SiMe3Cl adsorbed on aminated monoclinic HfO2(001), with 3.8 bridging NH2 and 3.8 bridging OH per nm², molecular adsorption, coverage 0.95 nm⁻² by r²SCAN+rVV10 (remark: the surface is metastable, as it has a lower form; at best metastable, as a reacted form is lower in r2SCAN+rVV10) -> length of the shortest adsorbate-to-surface Cl-Hf bond 3.42 Å, largest Δd(Si-Cl) on adsorption 0.018 Å